DFT results

crystal & symmetry & case & functional & average nearest-neighbour interatomic distance [Å] & height difference between the highest and lowest nuclei in the film [Å] & shortest nearest-neighbor distance [Å] \\
\hline
rhombohedral Eu₂PI & #166 & (112̄0) surface plane, 4.3 Å thick & PBEsol & 2.852 & 2.817 & 2.738 \\